First-principles data

BaW3O10 in P21/c, (100)-oriented surface by r2SCAN → E_surf 0.24 J/m^2
Pr2BiTe in I41/amd by r2SCAN+rVV10 (remark: 4f moments left out) → net magnetic moment μ 0.00 μB/atom
MgGa2Te4 in I-4, temperature: 300, grain: 20, mass of: Mg, mass: 112.4 by Boltzmann equation in r2SCAN, with Mg's mass set to 112.4 → wave-like tunneling fraction of the lattice thermal conductivity at 300 K from the Boltzmann transport equation in r2SCAN with the mass of one element altered 1.17 %, r2SCAN BTE 4ph share of heat-carrying phonon scattering at T = 300 K with mass substitution on one element 8.5 %, phonon mean free path at 50% cumulative lattice thermal conductivity at 300 K (BTE, r2SCAN, one element's mass changed) 84.5 nm, κ_ph,a (300 K, r2SCAN BTE, modified mass for one atomic species) 3.28 W/(m·K), phonon thermal conductivity along the b axis at T = 300 K from r²SCAN Boltzmann transport calculations with the mass of one atomic species modified 3.28 W/(m·K), c-axis lattice thermal conductivity at 300 K from the Boltzmann transport equation in r2SCAN with the atomic mass of one element altered 4.16 W/(m·K)
YSc4Zr in Amm2 by r2SCAN (remark: the magnetic order is undecided) → net magnetic moment μ 0.00 μB/atom